DFT results

When monoclinic ordered Cs0.5K0.5Si [C2/c, monoclinic] is calculated with HSE06, the calculated VBM–CBM gap is 1.80 eV.
When triclinic CuMnF4 [P-1, triclinic] is calculated with r²SCAN, the mean atomic volume is 12.1 Å³ per atom.